DFT results

Compound	Symmetry	Case	Functional	Remark	Result
amorphous InGaZnO4 (cooled at 3 K/ps)	-	random O atom, defect-free	LAK with a full core hole on r2SCAN geometries	such values missed their lab check; a learned potential made the glass	O K-edge XAS onset energy averaged over 32 sites (at a cross section of 0.25 Mb, broadened by 1 eV, aligned to the experimental ZnO peak) 532.19 eV; lowest site-resolved O K-edge NEXAFS onset (32 sites, threshold of 0.25 Mb, spectra broadened by 1 eV and calibrated to the experimental peak of ZnO) 530.91 eV; 32-site maximum of the O K-shell photoabsorption threshold E$_{th}$ (0.25 Mb crossing, 1 eV smearing, calibrated to the experimental ZnO peak position) 533.47 eV; O K-edge NEXAFS onset scatter (1σ, N = 32 sites) 0.49 eV; average O K-edge XAS onset for the 6 atoms with 2 Ga and 1 Zn nearest neighbors (σ$_{abs}$ = 0.25 Mb, 1 eV broadening, calibrated against the measured peak of ZnO) 532.61 eV; average O K-edge XAS onset for the 3 atoms with 1 Ga and 2 Zn nearest neighbors (σ$_{abs}$ = 0.25 Mb, 1 eV broadening, calibrated against the measured peak of ZnO) 532.21 eV
amorphous In-Ga-Zn oxide (In:Ga:Zn = 2:2:1)	-	O atom (bonded to 1 In and 2 Ga; 2.76 Å from the defect) at interstitial H (charge -1; as H on metal; nearest metals In at 1.9 Å, In at 2.0 Å, In at 2.8 Å, In at 3.1 Å and In at 3.4 Å)	LAK on r2SCAN geometries	such values missed their lab check; a learned potential made the glass; usually not the lowest form at this charge	C_Q (e²qQ/h) of ¹⁷O 4.54 MHz
elementary step HCOOH* → HCOO* + H* on F-covered Mo(110) with 7.1 preadsorbed F atoms per nm²	-	slab cell with a surface area of 1.12 nm²	harmonic transition-state theory on RPBE//rev-vdW-DF2	the layer rearranges into a higher form than its reference, and a lower one may exist; any barrier to entering the layer is left out; further bonds break past the saddle	decadic logarithm of the reactive sticking coefficient at 300 °C in the absence of blocking by the layer -10.6
YNi4P2	P42/mnm	-	r2SCAN	-	cell length a 7.067 Å; c-axis lattice parameter 3.568 Å
non-polar orthorhombic Hf$_{0.75}$Zr$_{0.25}$O$_{2}$ (space group Pbcn)	-	zero external stress, random alloy modelled by one Hf$_{24}$Zr$_{8}$O$_{64}$ SQS	r2SCAN	not checked against measurements	ΔE vs. Pca2_1 33.6 meV per formula unit
sinoite (disilicon dinitride oxide)	-	point defect Mo$_{\mathrm{Si}}$	G0W0@r2SCAN + r2SCAN relaxation energies	less sure for a partly filled d or f shell; the host's gap may be too narrow; not converged with the cell's size; not checked against measurements	(2+/+) CTL above the VBM 1.47 eV
amorphous oxide with a metal composition of In:Ga:Zn = 2:1:1	-	18 Zn atoms, pristine, quenched model 5	HSE06 on r2SCAN geometries	such values missed their lab check; a learned potential made the glass	all-site mean magnitude of C_Q (eQV_zz/h) for ⁶⁷Zn 20.7 MHz; site-averaged magnitude of the ⁶⁷Zn NMR quadrupolar coupling C_Q (16 sites with 4 O in the first coordination shell) 20.0 MHz
bare Ru(0001)	-	reaction AlCl3 → AlCl2* + Cl* at a full inhibitor layer of aniline (bound by aniline → C6H6N* + ½ H2; 1.9 per nm²), 1.57 nm² cell	optB88-vdW//r2SCAN+rVV10	not checked against measurements	final-state energy with products adsorbed, relative to reactants at infinite separation -3.33 eV
OH-terminated amorphous HfO$_{2}$ (6.7 OH nm⁻²)	-	reaction O-H* + HfCp(NMe2)3 → O-Hf(C5H5)(NMe2)2* + HNMe2 (HfCp(NMe2)3 = (cyclopentadienyl)tris(dimethylamido)hafnium) at a full inhibitor layer of trimethoxy(propyl)silane (bound by Si(nPr)(OMe)3 + H* → SiC5H13O2* + CH4O; 2.5 per nm²), less one molecule per cell,, 1.19 nm² slab cell, gas phase at 10 Pa	transition-state theory on rev-vdW-DF2//r2SCAN+rVV10	not checked against measurements; one patch of a glass that a learned potential made; with estimated vibrations	log10 of the net rate per site in s⁻¹ at 150 °C, ignoring competing reactions -14.4; log10 of the net rate per site in s⁻¹ at 250 °C, ignoring competing reactions -12.7; log10 of the net rate per site in s⁻¹ at 350 °C, ignoring competing reactions -11.5
calcium- and silicon-codoped wurtzite AlN, with 8.33% and 8.33% of cation sites occupied, respectively	-	(0001) film, biaxial strain ε = -1%, one quasi-random cation arrangement in an Al$_{40}$Ca$_{4}$Si$_{4}$N$_{48}$ cell	LDA	not checked against measurements	cell length a 3.092 Å; c-axis lattice parameter 5.035 Å
α-quartz silica	P3$_{2}$21	point defect Ag$_{\mathrm{i}}$, ground-state configuration in each charge state	HSE06	a doubtful state; it may have changed its form; not checked against measurements	formation energy at +2% (001) biaxial strain relative to the unstrained crystal, charge state -1, Fermi level at the valence band maximum -394 meV
bare TiN(100)	-	(cyclopentadienyl)indium adsorbed, 1.16 nm² cell	transition-state theory on optB88-vdW//r2SCAN+rVV10	not checked against measurements; its electronic state is in doubt	E$_{a}$(molecular desorption, 250 °C) in the Arrhenius rate law 0.68 eV; log10(k$_{des}$/s⁻¹) for molecular desorption at 150 °C 7.8; log10(k$_{des}$/s⁻¹) for molecular desorption at 250 °C 9.4; log10(k$_{des}$/s⁻¹) for molecular desorption at 350 °C 10.5; log10(k$_{des}$/s⁻¹) for molecular desorption at 450 °C 11.2
gas-phase reaction CH3C(CH2)NC(CH3)NCCH2 → CH3C(CH2)NCCH3 + CH2CN	-	-	rev-vdW-DF2//PBE0-D3(BJ)	not checked against measurements	reaction enthalpy at 298 K 240.9 kJ mol⁻¹
OH-terminated amorphous Al$_{2}$O$_{3}$ (7.2 OH nm⁻²)	-	MoOF4 adsorbed on a full inhibitor layer of acetylacetone (enol) (bound by Hacac + OH* → C5H7O2* + H2O; 3.6 per nm²), less one molecule per cell,, in-plane cell area 1.11 nm²	rev-vdW-DF2//r2SCAN+rVV10	not checked against measurements; one patch of a glass that a learned potential made; the slab has a lower form	molecular adsorption energy, E(surface + molecule) − E(surface) − E(molecule) -0.98 eV
beryllium selenide	F$\bar{4}$3m	(111) coherent twin boundary, ortho-twin	PBEsol on r2SCAN geometries	-	−eΔφ across the fault, going toward the cation face (φ = electrostatic potential) -0.007 eV
magnesium oxide	Fm$\bar{3}$m	point defect N$_{\mathrm{O}}$, charge 0, spin 1/2, about D3d symmetry, nucleus: N with 6 Mg at 2.13 to 2.14 Å, part of the defect and with the most spin	HSE06	-	isotropic hyperfine parameter A$_{iso}$ of ¹⁴N 11.2 MHz; nitrogen-14 anisotropic hyperfine parameter (A∥ − a)/2 35.7 MHz; e²Qq/h (¹⁴N) 6.87 MHz; EFG asymmetry parameter η 0.00; Voronoi spin population of the atom 0.787 electrons; s-orbital spin population in the atom's PAW sphere 0.015 electrons
amorphous oxide with a metal composition of In:Ga:Zn = 3:1:1	-	Ga atom (bonded to 4 O; 3.44 Å from the defect) at an O vacancy (charge +2; the missing O was bonded to 2 In and 2 Zn; nearest metals Zn at 2.2 Å, In at 2.4 Å, In at 2.5 Å, Zn at 2.7 Å and Ga at 3.4 Å)	r2SCAN	not checked against measurements; a learned potential made the glass; without the cell's charged background, about 0.2 eV higher per unit of positive charge; with the core hole its sign may differ	initial-state Ga 1s core-level binding energy shift relative to the Ga average in the defect-free film -0.23 eV; change in the atom's initial-state Ga 1s binding energy on introducing the defect -0.01 eV
aluminum nitride	P6$_{3}$mc	cleavage along a (10$\bar{1}$0) plane doped with Mg at Al sites, wurtzite-type, 1 Mg per 4 planar primitive cells (1.62 at./nm²), electrically neutral cell, fracture through the 1.79 Å gap between atomic planes, Al and N in the outermost layer of each face	r2SCAN+rVV10 on r2SCAN geometries	not checked against measurements; may depend on the slab's thickness	segregation energy per Mg atom from the bulk to the relaxed fracture surface (negative for an embrittler) -1.86 eV; relative change in relaxed cleavage energy compared with the pristine crystal -9.2 %; Griffith work of fracture after relaxation (both fracture surfaces together) 4.76 J/m^2
amorphous In-Ga oxide (In:Ga = 1:2)	-	Ga atom (bonded to 6 O; 3.60 Å from the defect) at interstitial H (charge +1; as a hydroxyl; nearest metals Ga at 2.4 Å, In at 2.5 Å, Ga at 2.6 Å, In at 2.7 Å and Ga at 2.8 Å)	r2SCAN	such values missed their lab check; a learned potential made the glass	⁷¹Ga quadrupolar coupling constant C_Q -25.8 MHz; EFG asymmetry parameter η 0.08
cyclo[CH2CH2CH2CHCH] adsorbed on Al-terminated RuAl(100)	-	-	optB88-vdW//rev-vdW-DF2	the same calculation in rev-vdW-DF2 missed its lab check	adsorption energy E$_{ads}$ (negative = bound) -1.14 eV; formation energy w.r.t. CH$_{4}$(g) + H$_{2}$(g) 3.66 eV
amorphous Ta2O5	-	one H2O molecule, at one cell's lowest site, centred 1.84 Å from the nearest atom of the undisturbed glass, closest contact H to O 1.55 Å	r2SCAN on r2SCAN+rVV10 geometries	not checked against measurements; a learned potential made the glass; bonds of the glass change; for the intact gas, which may also react with the glass	incorporation energy E$_{inc}$ (free-gas reference, negative means bound) -0.82 eV
tantalum nitride	Fm$\bar{3}$m	under (111)[11$\bar{2}$] shear, all other stress components relaxed	PBEsol	not checked against measurements; in r2SCAN the structure is unstable, or nearly so, even before it's strained; earlier instabilities weren't tested	engineering shear strain γ at the ideal shear strength 9.6 %
Ni$_{3}$Sb	Pmmn	orientation-averaged, single crystal, fully diffuse surfaces, a < b	RPBE + a Boltzmann size-effect model	not checked against measurements; its bulk resistivity comes from a calculation that missed its lab check	ρ(295 K) of a square wire, w = h = 5 nm 34.5 μΩ cm; ρ(295 K) of a square wire, w = h = 10 nm 24.5 μΩ cm; ρ(295 K) of a square wire, w = h = 20 nm 19.6 μΩ cm; ρ(295 K) of a square wire, w = h = 50 nm 16.8 μΩ cm
aqueous conversion of [Ni(C2H3O2)(OH)(H2O)4] (octahedral, triplet, ligand bound by 1 carboxyl O) to [Ni(C2H3O2)(OH)(H2O)3] (octahedral, triplet, ligand bound by 2 carboxyl O)	-	balanced by liquid water; ligand, in any protonation state: acetate	PBE0-D3(BJ)/SMD//B3LYP-D4 with no outer waters	not checked against measurements	standard free energy change ΔG° at 25 °C -2.8 kJ mol⁻¹